Q: What does DFT (r2SCAN) give for bcc vanadium?
A: The length of lattice vector a is 2.983 angstrom, the ρ_calc is 6.371 g/cm3, the nearest-neighbor distance averaged over all atoms is 2.584 angstrom, the shortest bond length from V to its first coordination sphere is 2.584 angstrom and the d_max from V to its first coordination shell is 2.584 angstrom.
Experimentally, V (Im-3m) has a = 3.03 Å (bcc) and a density of 5.96 g/cm³ (bcc, 293 K).

Q: What does DFT (r2SCAN) give for rhombohedral Ba4Pd4Li3AgZn4 (space group R3m)?
A: The length of lattice vector a is 9.009 angstrom, the unit-cell parameter c is 16.79 angstrom, the ρ_calc is 5.764 g/cm3 and the nearest-neighbor distance averaged over all atoms is 2.740 angstrom.